Simulation summary

Os–Cl bond in gas-phase OsCl by B2GP-PLYP-D3(BJ)//ωB97X-D3(BJ) (remark: not checked against measurements; includes a large, rough spin-orbit shift) => 0 K bond dissociation energy 3.53 eV
cleavage of the MoF–NH₂ bond in gas-phase MoF(NH₂) by r2SCAN-D4//ωB97X-D3(BJ) (remark: not checked against measurements) => 0 K bond dissociation energy 3.37 eV
cleavage of the Ir(CO)–PH₃ bond in gas-phase Ir(CO)(PH₃) by B2GP-PLYP-D3(BJ)//ωB97X-D3(BJ) (remark: not checked against measurements) => 0 K bond dissociation energy 1.90 eV
cleavage of the W(CO)–PH₃ bond in gas-phase W(CO)(PH₃) by CCSD(T)//ωB97X-D3(BJ) (remark: not checked against measurements; a ground state's spin is unsure) => 0 K bond dissociation energy 1.45 eV
cleavage of the CF₃–CH₂I bond in gas-phase CF₃CH₂I, parent molecule: 1,1,1-trifluoro-2-iodoethane by CCSD(T)//ωB97X-D3(BJ) (remark: not checked against measurements) => 0 K bond dissociation energy 4.12 eV
dissociation of BF(OH) into B(OH) and F in the gas phase by r2SCAN-D4//ωB97X-D3(BJ) (remark: not checked against measurements) => 0 K bond dissociation energy 5.44 eV
gas-phase dissociation HfCl3(OMe) → HfCl2(OMe) + Cl by PBE0-D3(BJ)//ωB97X-D3(BJ) (remark: not checked against measurements) => 0 K bond dissociation energy 5.24 eV
gas-phase dissociation SnMe3(O2CH) → SnMe3 + O2CH by PBE0-D3(BJ)//ωB97X-D3(BJ) (remark: not checked against measurements) => 0 K bond dissociation energy 4.07 eV
the gas-phase dissociation ZnMe(NEtMe) → Zn(NEtMe) + CH3 by PBE0-D3(BJ)//ωB97X-D3(BJ) (remark: not checked against measurements) => 0 K bond dissociation energy 3.17 eV
the gas-phase dissociation ZrFCl2 → ZrFCl + Cl by PBE0-D3(BJ)//ωB97X-D3(BJ) (remark: not checked against measurements) => 0 K bond dissociation energy 5.29 eV
dissociation of CFClI into CFI and Cl in the gas phase by ωB97M-V//ωB97X-D3(BJ) (remark: not checked against measurements) => 0 K bond dissociation energy 2.72 eV
gas-phase dissociation TeHMe → TeH + CH3 by ωB97M-V//ωB97X-D3(BJ) (remark: not checked against measurements) => 0 K bond dissociation energy 2.18 eV
the gas-phase dissociation ClO2F → ClOF + O by ωB97M-V//ωB97X-D3(BJ) (remark: not checked against measurements) => 0 K bond dissociation energy 3.02 eV
gas-phase monomerization of [ZnF₂]2 by PBE0-D3(BJ)//ωB97X-D3(BJ) (remark: not checked against measurements) => 0 K bond dissociation energy 1.24 eV
the gas-phase dissociation AlCl2(OiPr) → AlCl(OiPr) + Cl by B2GP-PLYP-D3(BJ)//ωB97X-D3(BJ) (remark: not checked against measurements) => 0 K bond dissociation energy 4.97 eV
gas-phase dissociation Rh(hfac)(C2H4) → Rh(C2H4) + hfac, hfac: hexafluoroacetylacetonato by B2GP-PLYP-D3(BJ)//ωB97X-D3(BJ) (remark: not checked against measurements) => 0 K bond dissociation energy 3.92 eV